crystal; system; functional; remark; quadrupole coupling C_Q of ⁷¹Ga [MHz]
a-InGaZnO4 (cooling rate 270 K/ps); "Ga atom (bonded to 4 O; 3.47 Å from the defect) at an O vacancy (charge +2; the missing O was bonded to 2 In and 1 Ga; nearest metals Ga at 1.9 Å, In at 2.4 Å, In at 2.6 Å, Ga at 3.5 Å and Ga at 3.5 Å)"; HSE06 on r2SCAN geometries; "such values missed their lab check; a learned potential made the glass; the sign means little, as η is near 1"; 17.0